{"compound": "InGaZnO4 in the amorphous phase", "system": "O atom (bonded to 3 In and 1 Zn at 2.03 to 2.24 Å), defect-free, melt-quenched sample 5", "method": "r2SCAN with semicore states", "remark": "such values missed their lab check; a learned potential made the glass", "oxygen-17 quadrupolar coupling C_Q [MHz]": 2.76}